Calculated properties

the gas-phase reaction InMe2(iPr) → InMe2 + iPr by ωB97M(2)//PBE0-D3(BJ) (remark: not checked against measurements) -> bond dissociation enthalpy at 298 K 230.4 kJ/mol
gaseous SiH3 by ωB97M-V//ωB97X-D3(BJ) -> ground-state spin multiplicity 2